First-principles data

Calculations on the metal atom (of those within 4 Å) whose 1s level changes most at an O vacancy (charge +2) in amorphous ternary oxide containing indium and gallium in a mole ratio of 1 to 1 with r2SCAN ΔSCF (remark: not checked against measurements; a learned potential made the glass; some sites include a lasting rearrangement of the glass) yield a scatter (1σ) of the core-level Ga 2p binding-energy shift (over 6 sites where that is Ga) of 0.49 eV and a scatter (1σ) of the core-level In 3d binding-energy shift (over 10 sites where that is In) of 0.52 eV. With harmonic transition-state theory on RPBE//rev-vdW-DF2, we obtain for the reaction MoO2Cl2* → MoOCl2* + O* on Mo(110) precovered with 8.0 Cl per nm² (1.12 nm² cell) (remark: the layer rearranges into a higher form than its reference, and a lower one may exist; the saddle has no imaginary mode on a rigid slab; may be too fast, as any rise to the separated fragments isn't counted; the reactant is unbound in this method, so this means little) a log10 of the forward rate constant in s⁻¹ (200 °C) of 6.4, a log10 of the forward rate constant in s⁻¹ (300 °C) of 7.5 and a log10 of the forward rate constant in s⁻¹ (400 °C) of 8.3. With a mean-field microkinetic model on rev-vdW-DF2 (worse than guessing on published processes), we obtain for thermal-mode ALD Ir on Ir(111) (precursor: Ir(2,4-pentanedionate)(CO)₂, co-reactant: N₂O) (doses: 10 Pa for 2 s then 100 Pa for 10 s, with 5 s purges, acac: acetylacetonate) (remark: this model missed its lab check; the model has no sink for the precursor's carbon, so any that stays limits growth; self-limited growth, with solid C favoured) a net Ir growth per cycle (200 °C) of 2.6 atoms/nm². With r2SCAN+rVV10, we obtain for the 180° domain wall on (010) in polar orthorhombic (Pca21) HfO2 (with the tetragonal pattern kept and the polar layers in register, strained across the polar axis by +3% along a and 0% along b) (remark: not checked against measurements; the step's two ends differ) a barrier for the whole wall to move one step (with oxygen staying in its cation tetrahedron) of 103.6 mJ/m² and a field that removes the barrier for the whole wall to move at 0 K (with oxygen staying in its cation tetrahedron) of 5.4 MV/cm. Calculations on water-induced Zr–N bond breaking at an oxidized zirconium nitride surface under aqueous conditions (cluster model: ZrF₃-NHZr(OH)₃) (3 extra explicit H2O, pure water, hydrolysis reaction) with PBE0-D3(BJ)/SMD//B3LYP-D4 (remark: this method missed its lab check; the change with temperature is unreliable; the metal has fewer neighbors than in many solids, so may react far more easily than its film; the metal may hold too few waters; ωB97M-V's barriers on metals are below measured ones; forms with a further bridge, which can be much lower, were left out) yield a log10 of the Eyring rate per bond in s⁻¹ (80 °C, in pure water) of 3.7 and a log10 of the Eyring rate per bond in s⁻¹ (160 °C, in pure water) of 5.4. Calculations on the reaction in water with HCl and Hf(OH)₃(NHHf(OH)₃) as reactants and Hf(OH)₃(NH₂) and HfCl(OH)₃ as products (in pure water, 1 M undissociated molecules, continuum solvation only) with PBE0-D3(BJ)/SMD//B3LYP-D4 (remark: checked against only a few measurements) yield a Gibbs energy of reaction at 25 °C of -99.9 kJ/mol. With DFT (r2SCAN), we obtain for the Σ9 (5 5 11)/(1 1 13)[1-10] asymmetric tilt grain boundary in fcc Rh (remark: may depend on the cell's size) a radius of the largest interstitial hole, to the nearest nucleus of 2.10 Å. With HSE06 + transition-state theory with a kT/h prefactor, we obtain for a Si dangling bond backed by three C near the nitrided SiO₂/4H-SiC interface on the polar faces (0.7 Å into the 4H-SiC from interface 1, the Si face, (0001), of 4H-SiC against nitrided SiO2, total charge 0, reaction: Si-H + H′2 → Si-H′ + HH′) (remark: one path at one site in one model; this method missed its lab check) a log10 of the zero-point-corrected forward rate per second (at 125 °C) of -17.3, a log10 of the zero-point-corrected forward rate per second (at 400 °C) of -4.7, a log10 of the zero-point-corrected reverse rate per second (at 125 °C) of -17.3 and a log10 of the zero-point-corrected reverse rate per second (at 400 °C) of -4.8. Calculations on a substitutional C impurity at the Ga site (CGa) in ZB GaAs with hybrid DFT (HSE06) (remark: this method missed its lab check) yield a highest stable charge of 1 e and a lowest stable charge of 0.00 e. Calculations on gaseous NH2OH⁻ (doublet, in loosely held pieces, anion of: hydroxylamine) with ωB97X-D3(BJ) (remark: the ion is at best metastable) yield a N-O distance of 2.710 Å, a shortest O-H distance of 0.963 Å and a shortest N-H distance of 1.029 Å. Calculations on the initial complex formed between W(CO)₅ and SiH₂Cl₂ in the gas phase before the oxidative-addition step that yields W(SiH₂Cl)Cl(CO)₅ (S = 0) with ωB97M-V//ωB97X-D3(BJ) (remark: not checked against measurements) yield an enthalpy at 298 K relative to the separated reactants of -104.2 kJ/mol. With HSE06 on r2SCAN+rVV10 geometries, we obtain for ilmenite-type GdScO3 (stress-free, space group R-3) (remark: not checked against measurements; the ilmenite-type cell's phonons weren't tested; 4f levels left out) a computed band gap of 6.0 eV.